Relaxed structures from a DFT study of Sn on C's site at the 90° Shockley partial in C (Fd-3m)

They can include metastable forms and reference structures, such as a clean host or a free molecule. Learned potentials proposed many of the starting structures, and made any amorphous part.

The defect in the dipole's cell (C575Sn, charge -1, net moment 1 μB), relaxed in r2SCAN:
576
Lattice="12.3639 -12.4029 0.0097 13.8274 12.4029 -0.0127 0 0 10.0687" pbc="T T T"
C 12.926 -10.568 0.016
C 14.336 -10.04 0.017
C 9.92 -8.507 0.007
C 14.276 -8.498 0.012
C 11.367 -7.987 0.009
C 15.697 -7.971 0.008
C 15.679 -6.451 0.007
C 11.341 -6.436 0.008
C 12.795 -5.928 0.009
C 12.812 -4.384 0.01
C 17.119 -4.449 0.005
C 18.557 -3.982 0.011
C 14.271 -3.885 0.01
C 9.897 -3.837 0.006
C 18.552 -2.506 0.003
C 9.958 -2.285 0.01
C 14.334 -2.343 0.013
C 15.789 -1.859 0.013
C 2.358 -1.814 0.015
C 11.473 -1.79 0.011
C 15.91 -0.3 0.01
C 2.197 -0.247 0.033
C 11.625 -0.245 0.021
C 17.373 0.135 0.042
C 0.711 0.265 0.017
C 4.981 0.316 0.046
C 13.108 0.257 0.012
C 17.676 1.714 0.014
C 13.254 1.803 0.011
C 22.371 1.797 -0.001
C 4.834 1.89 0.007
C 8.999 1.928 0.018
C 14.747 2.308 0.01
C 23.813 2.342 -0.003
C 10.432 2.376 0.007
C 10.487 3.901 0.003
C 14.821 3.855 0.006
C 11.935 4.395 0.003
C 16.308 4.361 0.005
C 11.954 5.927 0
C 16.321 5.92 0.001
C 9.074 6.443 0.002
C 13.4 6.441 -0.001
C 17.79 6.448 -0.002
C 9.062 7.959 0.001
C 13.38 7.984 -0.003
C 17.767 8.012 -0.005
C 10.489 8.476 -0.007
C 14.819 8.506 -0.003
C 14.754 10.053 -0.003
C 11.841 10.554 -0.011
C 8.775 0.447 0.175
C 7.274 0.458 0.843
C 6.947 1.943 1.139
C 7.663 -3.808 1.233
C 7.673 -2.23 1.204
C 22 -0.386 1.245
C 8.328 2.474 1.248
C 5.481 4.452 1.23
C 12.584 10.04 1.249
C 10.755 -10.578 1.268
C 12.178 -10.048 1.272
C 12.11 -8.503 1.27
C 16.424 -8.476 1.261
C 9.173 -7.98 1.266
C 13.543 -7.986 1.27
C 9.146 -6.424 1.263
C 13.52 -6.447 1.269
C 17.836 -6.448 1.253
C 19.282 -5.962 1.262
C 6.183 -5.929 1.265
C 10.609 -5.912 1.268
C 14.959 -5.94 1.268
C 19.274 -4.464 1.268
C 10.62 -4.358 1.268
C 14.972 -4.414 1.27
C 6.17 -4.342 1.257
C 12.098 -3.86 1.271
C 16.411 -3.931 1.268
C 20.689 -3.924 1.27
C 16.457 -2.415 1.273
C 20.663 -2.382 1.273
C 3.128 -2.32 1.274
C 12.164 -2.315 1.274
C 17.881 -1.949 1.278
C 22.087 -1.897 1.258
C 4.588 -1.76 1.282
C 13.646 -1.815 1.274
C 9.262 -1.738 1.251
C 17.897 -0.456 1.282
C 13.774 -0.267 1.278
C 4.437 -0.2 1.343
C 9.515 -0.189 1.314
Sn 19.938 0.075 1.318
C 15.248 0.229 1.276
C 2.894 0.292 1.304
C 10.971 0.282 1.288
C 24.749 0.254 1.253
C 11.102 1.831 1.271
C 15.438 1.776 1.27
C 2.714 1.853 1.269
C 20.074 2.014 1.266
C 12.567 2.327 1.269
C 16.982 2.268 1.269
C 4.101 2.4 1.259
C 21.59 2.35 1.257
C 17.036 3.833 1.264
C 12.639 3.87 1.263
C 21.549 3.893 1.255
C 8.347 3.959 1.255
C 18.534 4.348 1.262
C 9.785 4.427 1.258
C 14.106 4.377 1.263
C 9.796 5.94 1.257
C 14.126 5.924 1.259
C 18.535 5.93 1.257
C 11.234 6.443 1.256
C 15.587 6.44 1.258
C 11.217 7.972 1.253
C 15.565 7.995 1.256
C 12.643 8.497 1.253
C 17.019 8.529 1.256
C 13.999 10.57 1.252
C 13.858 12.141 1.253
C 7.371 -0.158 2.317
C 6.207 2.467 2.435
C 12.93 -10.567 2.531
C 14.339 -10.036 2.534
C 9.922 -8.507 2.527
C 14.277 -8.498 2.529
C 11.368 -7.987 2.528
C 15.699 -7.975 2.525
C 15.681 -6.452 2.525
C 6.926 -6.446 2.527
C 11.342 -6.436 2.527
C 17.117 -5.951 2.52
C 8.399 -5.908 2.52
C 12.796 -5.927 2.528
C 12.813 -4.384 2.53
C 17.122 -4.447 2.527
C 8.398 -4.331 2.512
C 18.561 -3.978 2.529
C 14.272 -3.885 2.53
C 5.432 -3.814 2.521
C 9.891 -3.831 2.528
C 22.813 -2.404 2.515
C 9.941 -2.275 2.534
C 14.336 -2.342 2.533
C 5.389 -2.218 2.514
C 15.791 -1.858 2.534
C 2.351 -1.816 2.527
C 11.465 -1.786 2.538
C 7.02 -1.696 2.451
C 15.912 -0.3 2.542
C 24.085 -0.275 2.514
C 2.192 -0.246 2.538
C 17.377 0.137 2.518
C 22.602 0.214 2.485
C 0.718 0.265 2.523
C 13.103 0.258 2.546
C 17.677 1.715 2.528
C 13.254 1.804 2.531
C 22.375 1.797 2.508
C 4.81 1.939 2.526
C 8.967 1.877 2.517
C 14.747 2.309 2.527
C 23.817 2.342 2.513
C 10.418 2.353 2.525
C 10.479 3.89 2.518
C 14.821 3.856 2.522
C 6.203 3.962 2.471
C 11.932 4.388 2.519
C 16.309 4.363 2.52
C 20.775 4.382 2.523
C 7.633 4.451 2.505
C 11.952 5.923 2.514
C 16.323 5.925 2.517
C 7.636 5.95 2.513
C 9.075 6.446 2.511
C 13.399 6.438 2.515
C 17.797 6.455 2.516
C 9.066 7.961 2.515
C 13.38 7.981 2.511
C 17.777 8.029 2.512
C 10.493 8.474 2.511
C 14.818 8.504 2.512
C 14.752 10.051 2.511
C 11.848 10.552 2.506
C 18.557 -2.499 2.552
C 11.615 -0.243 2.555
C 8.822 0.318 2.555
C 19.31 2.285 2.554
C 19.27 3.848 2.555
C 19.929 -1.952 2.688
C 5.031 0.444 2.698
C 19.569 -0.53 3.208
C 6.521 0.452 3.377
C 18.114 -0.478 3.687
C 21.98 -0.322 3.738
C 6.85 1.931 3.67
C 10.759 -10.582 3.787
C 12.181 -10.049 3.79
C 12.112 -8.503 3.788
C 16.423 -8.469 3.788
C 9.169 -7.997 3.786
C 13.545 -7.984 3.788
C 9.141 -6.433 3.782
C 13.522 -6.445 3.787
C 17.841 -6.448 3.774
C 19.283 -5.958 3.783
C 6.181 -5.928 3.784
C 10.608 -5.917 3.785
C 14.963 -5.936 3.786
C 19.288 -4.46 3.79
C 10.62 -4.362 3.785
C 14.979 -4.408 3.788
C 6.169 -4.344 3.778
C 20.728 -3.975 3.801
C 12.1 -3.861 3.788
C 16.421 -3.921 3.788
C 7.658 -3.809 3.77
C 20.722 -2.483 3.831
C 16.465 -2.401 3.796
C 3.119 -2.329 3.78
C 12.169 -2.316 3.792
C 7.665 -2.227 3.753
C 17.887 -1.962 3.792
C 22.096 -1.901 3.766
C 4.557 -1.761 3.778
C 13.653 -1.813 3.793
C 9.222 -1.738 3.812
C 13.789 -0.266 3.8
C 4.288 -0.193 3.84
C 15.268 0.232 3.795
C 24.771 0.249 3.768
C 2.844 0.286 3.807
C 10.922 0.288 3.825
C 20.16 1.739 3.843
C 11.094 1.831 3.791
C 15.444 1.78 3.785
C 2.71 1.857 3.787
C 12.567 2.326 3.787
C 16.978 2.276 3.776
C 21.609 2.306 3.79
C 4.102 2.416 3.786
C 8.292 2.393 3.758
C 17.034 3.839 3.779
C 8.33 3.92 3.763
C 12.638 3.869 3.78
C 21.539 3.865 3.778
C 5.484 4.449 3.751
C 9.777 4.407 3.77
C 14.107 4.375 3.78
C 18.528 4.369 3.788
C 9.793 5.926 3.769
C 14.127 5.922 3.775
C 18.531 5.939 3.78
C 11.235 6.432 3.77
C 15.586 6.438 3.775
C 11.222 7.958 3.766
C 15.563 7.991 3.772
C 12.648 8.49 3.768
C 17.015 8.525 3.771
C 12.593 10.034 3.764
C 14.007 10.567 3.769
C 13.876 12.14 3.769
C 9.368 -0.194 3.861
C 20.532 0.163 4.009
C 6.428 -0.178 4.831
C 9.919 -8.518 5.045
C 14.28 -8.495 5.047
C 11.367 -7.99 5.047
C 15.702 -7.965 5.044
C 6.923 -6.454 5.043
C 11.341 -6.438 5.045
C 15.687 -6.441 5.043
C 8.396 -5.92 5.036
C 12.798 -5.926 5.046
C 17.127 -5.937 5.036
C 12.815 -4.381 5.047
C 17.142 -4.42 5.043
C 8.4 -4.344 5.028
C 14.279 -3.878 5.047
C 5.4 -3.843 5.036
C 9.895 -3.839 5.042
C 22.834 -2.426 5.023
C 5.341 -2.29 5.027
C 9.957 -2.286 5.046
C 2.36 -1.814 5.05
C 11.473 -1.79 5.048
C 15.813 -1.843 5.048
C 6.795 -1.722 4.963
C 15.983 -0.296 5.029
C 24.104 -0.287 5.017
C 17.516 0.176 5.001
C 22.661 0.185 4.985
C 17.698 1.729 5.013
C 13.259 1.803 5.048
C 22.388 1.764 5.037
C 4.835 1.889 5.041
C 19.272 2.243 5.04
C 14.754 2.307 5.045
C 23.821 2.332 5.038
C 6.208 2.447 4.967
C 10.432 2.376 5.041
C 19.271 3.826 5.036
C 10.488 3.9 5.035
C 14.823 3.854 5.041
C 6.198 3.95 4.999
C 7.632 4.438 5.02
C 11.936 4.394 5.036
C 16.308 4.358 5.039
C 20.764 4.36 5.033
C 7.638 5.939 5.026
C 11.956 5.925 5.033
C 16.321 5.92 5.036
C 9.084 6.422 5.031
C 13.402 6.439 5.033
C 17.789 6.451 5.035
C 9.082 7.92 5.035
C 13.383 7.981 5.03
C 17.766 8.014 5.031
C 10.505 8.455 5.021
C 14.821 8.505 5.031
C 14.757 10.052 5.031
C 11.861 10.54 5.019
C 12.931 -10.568 5.052
C 14.34 -10.038 5.053
C 18.591 -3.938 5.05
C 18.628 -2.414 5.061
C 14.345 -2.334 5.051
C 20.089 -1.958 5.112
C 2.2 -0.247 5.07
C 11.628 -0.245 5.061
C 0.719 0.264 5.055
C 4.981 0.316 5.081
C 13.117 0.257 5.054
C 8.999 1.928 5.052
C 8.775 0.447 5.209
C 20.45 -0.455 5.363
C 7.274 0.457 5.877
C 21.924 -0.454 6.135
C 7.673 -2.23 6.238
C 6.947 1.941 6.173
C 10.76 -10.585 6.303
C 12.182 -10.051 6.307
C 12.112 -8.503 6.304
C 16.426 -8.474 6.296
C 9.154 -8.021 6.3
C 13.546 -7.983 6.304
C 9.131 -6.445 6.297
C 13.525 -6.441 6.303
C 17.84 -6.447 6.287
C 19.282 -5.965 6.295
C 6.181 -5.931 6.299
C 10.603 -5.923 6.302
C 14.969 -5.929 6.301
C 19.289 -4.467 6.301
C 10.616 -4.363 6.303
C 14.988 -4.395 6.303
C 6.169 -4.342 6.291
C 20.731 -4.003 6.308
C 12.099 -3.861 6.305
C 16.441 -3.899 6.301
C 7.661 -3.809 6.267
C 20.737 -2.528 6.319
C 16.501 -2.36 6.303
C 3.128 -2.32 6.309
C 12.167 -2.314 6.309
C 22.127 -1.957 6.279
C 17.957 -1.883 6.306
C 4.588 -1.76 6.317
C 13.656 -1.812 6.308
C 9.261 -1.738 6.286
C 13.804 -0.268 6.311
C 18.122 -0.329 6.291
C 9.514 -0.189 6.348
C 15.32 0.234 6.307
C 19.581 0.159 6.34
C 24.751 0.245 6.287
C 2.894 0.291 6.341
C 10.971 0.282 6.322
C 19.917 1.706 6.316
C 11.103 1.831 6.306
C 15.463 1.777 6.304
C 2.716 1.853 6.304
C 21.551 2.218 6.29
C 12.57 2.328 6.304
C 16.994 2.263 6.302
C 4.102 2.4 6.294
C 8.328 2.472 6.282
C 17.04 3.829 6.298
C 21.502 3.824 6.287
C 12.64 3.87 6.298
C 8.348 3.955 6.289
C 18.534 4.348 6.297
C 9.788 4.42 6.292
C 14.107 4.376 6.297
C 5.482 4.453 6.264
C 9.803 5.926 6.292
C 14.127 5.923 6.294
C 18.534 5.931 6.291
C 11.239 6.437 6.291
C 15.587 6.439 6.293
C 11.225 7.963 6.288
C 15.565 7.994 6.291
C 12.649 8.491 6.288
C 17.018 8.531 6.291
C 12.591 10.032 6.284
C 14.003 10.566 6.289
C 13.86 12.138 6.292
C 4.437 -0.2 6.379
C 7.37 -0.158 7.352
C 17.122 -5.944 7.55
C 8.396 -4.334 7.544
C 5.389 -2.218 7.548
C 20.033 -1.975 7.544
C 7.019 -1.696 7.485
C 20.081 -0.499 7.495
C 24.049 -0.288 7.526
C 22.542 0.194 7.501
C 22.361 1.764 7.529
C 23.81 2.326 7.539
C 6.207 2.466 7.469
C 6.203 3.96 7.504
C 7.633 4.447 7.539
C 20.763 4.359 7.547
C 7.638 5.943 7.547
C 17.796 6.458 7.547
C 13.38 7.98 7.549
C 17.776 8.031 7.545
C 14.817 8.504 7.549
C 14.751 10.05 7.548
C 11.85 10.546 7.541
C 12.929 -10.568 7.566
C 14.339 -10.037 7.569
C 9.913 -8.522 7.557
C 14.278 -8.496 7.563
C 11.364 -7.993 7.56
C 15.701 -7.972 7.558
C 6.922 -6.455 7.554
C 11.34 -6.44 7.559
C 15.685 -6.447 7.557
C 8.394 -5.917 7.551
C 12.797 -5.927 7.56
C 12.815 -4.382 7.561
C 17.134 -4.431 7.556
C 18.574 -3.955 7.555
C 14.279 -3.878 7.561
C 5.432 -3.813 7.555
C 9.889 -3.833 7.56
C 18.599 -2.449 7.559
C 22.824 -2.407 7.554
C 9.941 -2.276 7.567
C 14.347 -2.334 7.561
C 2.35 -1.816 7.563
C 11.466 -1.786 7.57
C 15.816 -1.843 7.563
C 15.989 -0.296 7.583
C 2.19 -0.247 7.574
C 11.619 -0.243 7.584
C 17.522 0.176 7.607
C 0.713 0.264 7.56
C 8.822 0.318 7.589
C 13.114 0.258 7.572
C 17.698 1.73 7.594
C 13.26 1.803 7.563
C 4.81 1.939 7.56
C 8.967 1.877 7.551
C 19.267 2.25 7.576
C 14.756 2.307 7.561
C 10.418 2.353 7.56
C 19.269 3.828 7.561
C 10.48 3.889 7.555
C 14.824 3.855 7.556
C 11.932 4.388 7.555
C 16.31 4.359 7.555
C 11.953 5.923 7.552
C 16.323 5.924 7.551
C 9.084 6.424 7.551
C 13.4 6.437 7.552
C 9.08 7.921 7.553
C 10.499 8.464 7.55
C 5.031 0.443 7.732
C 6.521 0.452 8.411
C 20.481 0.17 8.68
C 6.85 1.93 8.705
C 10.747 -10.583 8.816
C 12.175 -10.052 8.822
C 12.108 -8.505 8.82
C 16.422 -8.471 8.821
C 9.166 -7.999 8.814
C 13.543 -7.986 8.82
C 17.839 -6.45 8.804
C 9.14 -6.434 8.811
C 13.52 -6.447 8.819
C 19.281 -5.961 8.81
C 6.18 -5.928 8.812
C 10.607 -5.918 8.816
C 14.961 -5.938 8.817
C 19.281 -4.465 8.815
C 10.62 -4.362 8.817
C 14.977 -4.41 8.818
C 6.169 -4.344 8.809
C 20.721 -3.978 8.809
C 12.1 -3.861 8.819
C 16.417 -3.924 8.816
C 7.658 -3.809 8.802
C 20.703 -2.487 8.792
C 16.46 -2.404 8.818
C 3.118 -2.329 8.815
C 12.169 -2.316 8.822
C 7.665 -2.227 8.786
C 17.881 -1.971 8.831
C 22.076 -1.893 8.81
C 4.556 -1.761 8.813
C 13.654 -1.814 8.82
C 9.223 -1.738 8.845
C 13.791 -0.266 8.82
C 21.937 -0.318 8.803
C 15.272 0.232 8.821
C 2.843 0.285 8.841
C 24.735 0.251 8.799
C 20.141 1.742 8.783
C 11.094 1.831 8.824
C 15.445 1.779 8.823
C 2.709 1.856 8.821
C 12.567 2.325 8.819
C 16.977 2.274 8.83
C 21.596 2.304 8.796
C 4.101 2.415 8.82
C 8.292 2.393 8.793
C 17.034 3.838 8.818
C 8.33 3.92 8.799
C 12.638 3.869 8.815
C 21.534 3.863 8.801
C 5.483 4.447 8.783
C 9.777 4.406 8.811
C 14.107 4.375 8.814
C 18.527 4.37 8.805
C 9.793 5.926 8.812
C 14.126 5.922 8.811
C 18.53 5.939 8.803
C 11.233 6.435 8.81
C 15.586 6.438 8.81
C 11.218 7.964 8.808
C 15.563 7.991 8.807
C 12.644 8.494 8.807
C 17.014 8.525 8.805
C 12.585 10.039 8.804
C 14.001 10.569 8.806
C 13.859 12.139 8.802
C 4.288 -0.193 8.875
C 9.368 -0.194 8.893
C 10.922 0.288 8.856
C 18.109 -0.487 8.952
C 19.553 -0.539 9.507
C 6.429 -0.178 9.865
C 19.925 -1.958 9.956
C 6.796 -1.722 9.997
C 6.208 2.448 10.001
C 19.267 3.848 10.041
C 6.198 3.952 10.033
C 6.926 -6.446 10.071
C 17.115 -5.952 10.068
C 8.4 -5.912 10.068
C 8.402 -4.341 10.06
C 5.401 -3.844 10.07
C 22.805 -2.4 10.067
C 5.341 -2.29 10.061
C 24.072 -0.274 10.058
C 22.594 0.215 10.063
C 19.304 2.285 10.056
C 7.631 4.442 10.054
C 20.773 4.382 10.058
C 7.635 5.945 10.06
